Simulation summary

## ScZnAlO4 (R3m, #160)
DFT-LDA results
bulk elastic modulus: 201 GPa

## ordered Ga1.5Al0.25In0.25O3 (P1, #1)
MACE-MPA-0 (machine-learned potential) results
bulk elastic modulus: 139 GPa

## TaVC (P3m1, #156)
MACE-MPA-0 (machine-learned potential) results
bulk elastic modulus: 248 GPa

## NbV2Si6 (C222, #21)
PET-OMAD-S (machine-learned potential) results
bulk elastic modulus: 171 GPa

## ordered Cd0.5Hg0.5Se0.25Te0.75 (P3m1, #156)
Stillinger-Weber (force field) results
bulk elastic modulus: 44 GPa

## B2 LiMg (Pm-3m)
MEAM (force field) results
bulk elastic modulus: 21 GPa

## Al2Ga4P3As3 (P1)
GFN1-xTB (tight binding) results
bulk elastic modulus: 60 GPa

## Mo3WPt6Au6 (I4mm)
MACE-MPA-0 (machine-learned potential) results
bulk elastic modulus: 188 GPa

## ordered Ta0.5Nb0.5As0.5P0.5 (Pc, #7)
PET-MAD-S 1.6 (machine-learned potential) results
bulk elastic modulus: 165 GPa

## SrCa2Ga3Ge3H3 (R3, #146)
SevenNet-0+D3(BJ) (machine-learned potential) results
bulk elastic modulus: 52 GPa

## TiAlO3 (R3c)
MACE-MPA-0 (machine-learned potential) results
bulk elastic modulus: 197 GPa

## ordered PbTe0.25Se0.75 (Pm-3m, #221)
rev-vdW-DF2 results
bulk elastic modulus: 47 GPa

## ordered InP0.5Sb0.5 (P3m1, #156)
MACE-MPA-0 (machine-learned potential) results
bulk elastic modulus: 50 GPa

## Pb4SnSe4Te (R3m)
MACE-MPA-0 (machine-learned potential) results
bulk elastic modulus: 41 GPa

## Al2NP (P3m1)
MACE-MPA-0 (machine-learned potential) results
bulk elastic modulus: 118 GPa

## Na3HF2 (C2/m)
PET-MAD-S 1.6 (machine-learned potential) results
bulk elastic modulus: 38 GPa

## ordered Al2.5Ga1.5CO4 (P1, #1)
MACE-MPA-0 (machine-learned potential) results
bulk elastic modulus: 108 GPa

## La2Pt3AuSn4 (Amm2)
PET-OMat-S (machine-learned potential) results
bulk elastic modulus: 93 GPa

## zincblende InP (F-43m, #216)
GFN1-xTB (tight binding) results
bulk elastic modulus: 68 GPa
measured: bulk modulus = 71 GPa (cubic)

## cubic diamond (C)
AM05 results
bulk elastic modulus: 452 GPa
measured: bulk modulus = 442 GPa (diamond)

## ordered Al0.25In0.75N (P-43m, #215)
DFT (PBEsol) results
bulk elastic modulus: 151 GPa

## cubic CaSnO3
r2SCAN+D3(BJ) results
bulk elastic modulus: 178 GPa
measured: CaSnO3 (Pnma): bulk modulus = 163 GPa

## Hf2Ti5N7 (C2/m)
GFN1-xTB (tight binding) results
bulk elastic modulus: 217 GPa

## CuNi3Sn2 (Immm, #71)
MACE-MPA-0 (machine-learned potential) results
bulk elastic modulus: 118 GPa